Calculated properties

At the r2SCAN+D3(BJ) level, copper metasilicate (CuSiO₃) [Pmma, orthorhombic] ((001)-plane biaxial strain: +1%, cell clamped out of plane) (remark: not the ground state) shows a net magnetic moment μ of 0.2 μB/atom.

At the HSE12 level, Ir3 Mn2 Rh1 Ta2 [Fmmm, orthorhombic] shows a net magnetic moment μ of 1.0 μB/atom.

According to PBEsol+U, KSmSe2 [R-3m] has a net magnetic moment μ of 1.3 μB/atom.

At the GGA-PBEsol level, LiFeF6 [R-3] (+3.6% shear strain between [0001] and [11-20]) shows a net magnetic moment μ of 0.4 μB/atom.

At the r²SCAN level, Mn2 Se4 Sn1 [Cmmm, orthorhombic] (at the lattice parameters of Mn₂SnS₄) shows a net magnetic moment μ of 0.0 μB/atom.

At the PBEsol+SOC level, Co2 Fe1 Ni5 [P2/m, monoclinic] shows a net magnetic moment μ of 1.1 μB/atom.

At the PBEsol+SOC level, Al4 Co1 [R-3m, rhombohedral] shows a net magnetic moment μ of 0.1 μB/atom.

At the HSE06 level, GdAsO4 [I41/amd] (+3.38% shear strain between [110] and [001]) shows a net magnetic moment μ of 1.2 μB/atom.

According to r²SCAN, Au1 Pt1 Ru1 V1 [Pmmm, orthorhombic] (remark: doubtful) has a net magnetic moment μ of 0.1 μB/atom.

At the LDA level, Co1 Pt8 [I4/mmm, tetragonal] ((001) in-plane biaxial strain of -0.75%) shows a net magnetic moment μ of 0.4 μB/atom.

According to r2SCAN+rVV10, Co1 Mn1 [Pm-3m, cubic] has a net magnetic moment μ of 2.0 μB/atom.

According to GGA-PBEsol, Co2 La2 Pb1 Si1 [P4mm, tetragonal] (at the lattice parameters of La₂Co₂GeSi) has a net magnetic moment μ of 0.1 μB/atom.

At the GGA-PBEsol level, F5 Sr1 Ti1 [C2/c, monoclinic] (at 4.5 GPa) shows a net magnetic moment μ of 0.1 μB/atom.

At the LDA level, hexagonal MnCoGe ((10-10) in-plane biaxial strain of +0.8%) shows a net magnetic moment μ of 1.1 μB/atom. In the lab, unstrained MnCoGe (Ni2In type, P63/mmc) shows a saturation moment per atom of 0.92 μB (approximate).

According to CAM-B3LYP, MnBeZn2O4 [I-42m] (-1.6% uniaxial strain along [110]) has a net magnetic moment μ of 0.6 μB/atom.

At the r²SCAN level, Fe1 Na2 O2 [P-3m1, trigonal] (remark: not the ground state) shows a net magnetic moment μ of 0.9 μB/atom.

According to r²SCAN, Li2 Ru1 Sc3 [P4/mmm, tetragonal] (remark: doubtful) has a net magnetic moment μ of 0.2 μB/atom.

According to LDA, CaCoAuGe2 [F222] has a net magnetic moment μ of 0.2 μB/atom.

According to r2SCAN+rVV10, TaIrCoAl [R3m] (-3% biaxial strain in the (110) plane) has a net magnetic moment μ of 0.0 μB/atom.

According to GGA-PBEsol, Ca1 Mn1 O6 Si2 [R-3, rhombohedral] (uniaxial strain ε = -3% along [11-20]) has a net magnetic moment μ of 0.5 μB/atom.

At the GGA-PBEsol level, Cr1 N1 Y2 [R-3m, rhombohedral] shows a net magnetic moment μ of 0.8 μB/atom.

According to LAK, Fe2 La1 Lu1 O6 [R32, rhombohedral] has a net magnetic moment μ of 1.0 μB/atom.

According to GGA-PBEsol, Hf2 O8 Ru1 Ti1 [Cmmm, orthorhombic] (at the lattice parameters of Hf₂ZrTiO₈) has a net magnetic moment μ of 0.2 μB/atom.

According to PBEsol+SOC, CaRuO4 [I41/a] (-1% biaxial strain in the (001) plane) has a net magnetic moment μ of 0.0 μB/atom.